Computed values

| crystal | symmetry | case | method | remark | net spin on the atom (in its Voronoi cell) [electrons] |
|---|---|---|---|---|---|
| polar orthorhombic hafnium dioxide | #29 | lanthanum–yttrium defect pair (La_Hf–Y_Hf), charge -1, spin 1/2, about C1 symmetry, nucleus: La with 8 O at 2.29 to 3.08 Å, part of the defect, 2.29 Å from the atom with the most spin | DD-PBE0 on HSE06 geometries | this charge is never the stable one; the electron may be partly the host's own | 0.035 |